Simulation summary

According to vdW-DF-cx, ZrSrSi2O7 [Cmcm] (remark: doubtful) has an effective mass of electrons of 1.81 m0.
According to TASK, CdAs2 [I4_122] has a calculated energy gap of 0.97 eV. Experiment gives CdAs2 (I4122) a band gap of 1.0 eV (approximate value, crystalline).
At the CAM-B3LYP level, CdBaO2 [P3_121] shows a single-crystal elastic constant C44 of 21.36 GPa, a highest Γ-point phonon frequency of the simulation cell of 565.4 1/cm, a Poisson's ratio νH in the Hill approximation of 0.368, a longitudinal acoustic velocity (polycrystalline average) of 4.271 km/s, a transverse wave speed cT in a polycrystalline solid of 1.950 km/s and a Debye temperature derived from elastic moduli of 242.0 K.
According to DD-r2SCANH, CdK2Br2Cl2 [C2/m] ((001) plane strained biaxially by -2.25%, remaining dimensions unchanged) has a calculated direct gap Eg,dir of 6.672 eV.
At the r2SCAN+D3(BJ) level, β-C2H2O4 (P = 2 GPa) shows a calculated direct gap Eg,dir of 3.836 eV.
According to DD-RSH-CAM, CuScOS [P4/nmm] has a calculated direct gap Eg,dir of 3.028 eV.
According to DFT (r2SCAN), AgCeO [P4/nmm] has a net spin moment of 0.30 μ_B/atom.
According to DFT (PBEsol), Al2PAsO8 [Cmmm] has a calculated direct gap Eg,dir of 1.812 eV.
According to DFT (PBEsol), Hg2CdMgTe4 [I-42m] has a lowest Γ-point phonon frequency excluding acoustic modes (imaginary reported as negative) of 23.86 1/cm.
At the DFT (r2SCAN) level, SnBaO3 [Cmmm] (using the BaTiO3 cell parameters) shows a ⟨dNN⟩ of 2.170 Å and an average of the 6 shortest interatomic distances from the Sn site of 2.012 Å.
At the hybrid DFT (HSE06) level, ScYN2 [P2/m] shows a calculated direct gap Eg,dir of 1.013 eV.
According to DFT (LDA), CrNi2Ag [P4/mmm] has a DOS near EF (about ±0.2 eV) of 0.875 states/eV per atom and an avg. Fermi velocity vF of 3.091 10⁵ m/s.